Simulation summary

clean (100)-oriented TiN surface, reaction Ru(tmm)(CO)3 → Ru(tmm)(CO)2* + CO* (Ru(tmm)(CO)3 = tricarbonyl(trimethylenemethane)ruthenium) at a full inhibitor layer of phenylphosphonic acid (bound by PhPO3H2 → PC6H6O3* + ½ H2; 4.5 per nm²), less one molecule per cell,, 1.78 nm² cell by optB88-vdW//r2SCAN+rVV10 (remark: not checked against measurements; a higher saddle may lie on the way; from a constrained structure, not a true saddle) → E_TS relative to the separated reactants 2.05 eV, activation energy E_a referenced to the adsorbed state 2.78 eV, ΔE‡ shift of the TS level by the inhibitor (inhibited − uninhibited, best site on each) 2.62 eV
amorphous HfO₂ surface with an OH density of 6.7 nm⁻², reaction O-H* + Hf(NMe2)4 → O-Hf(NMe2)3* + HNMe2 (Hf(NMe2)4 = tetrakis(dimethylamido)hafnium) at a full inhibitor layer of benzotriazole (bound by benzotriazole + OH* → C6H4N3* + H2O; 4.2 per nm²), less one molecule per cell,, 1.19 nm² cell, gas at 10 Pa by transition-state theory on optB88-vdW//r2SCAN+rVV10 (remark: not checked against measurements; a lower path may exist; a surface atom is drawn up, over an unknown barrier; an unconfirmed saddle; one patch of a glass that a learned potential made; with estimated vibrations) → base-10 logarithm of the per-site net rate in s⁻¹ at 150 °C, assuming no competing reactions -20.2, base-10 logarithm of the per-site net rate in s⁻¹ at 250 °C, assuming no competing reactions -17.4, base-10 logarithm of the per-site net rate in s⁻¹ at 350 °C, assuming no competing reactions -15.4
clean W(110) surface, dicarbonyl(methylcyclopentadienyl)(nitrosyl)molybdenum adsorbed on a full inhibitor layer of aniline (bound by aniline → C6H6N* + ½ H2; 2.7 per nm²), less one molecule per cell,, 1.48 nm² cell by r2SCAN+rVV10 (remark: not checked against measurements) → ΔE_ads for the molecularly adsorbed state (negative = stable) -1.20 eV
methylated amorphous SiO₂ with 2.8 × 10¹⁴ Si-CH₃/cm² and 1.4 × 10¹⁴ OH/cm² (SiOCH model), reaction O-H* + Cu(dmap)2 → O-Cu(dmap)* + Hdmap (Cu(dmap)2 = bis(1-dimethylamino-2-propoxo)copper), 1.45 nm² cell by r2SCAN+rVV10 (remark: this method missed its lab check on barriers; one patch of a glass that a learned potential made; the slab may have a lower form) → activation energy E_a referenced to the adsorbed state 0.40 eV, E_TS relative to the separated reactants -0.99 eV
bare Ru(0001), reaction [C6H17N2Si]* + HfCpCl3 → Cl* + [C6H17N2Si]Hf(C5H5)Cl2* (HfCpCl3 = trichloro(cyclopentadienyl)hafnium) at a full inhibitor layer of bis(dimethylamino)dimethylsilane (bound by SiMe2(NMe2)2 → SiC6H17N2* + ½ H2; 1.9 per nm²), 1.57 nm² cell, gas at 10 Pa by transition-state theory on r2SCAN+rVV10 (remark: not checked against measurements; from a constrained structure, not a true saddle; with estimated vibrations) → log k (base 10, k in s⁻¹) for the surface reaction from the adsorbed state at 250 °C 0.4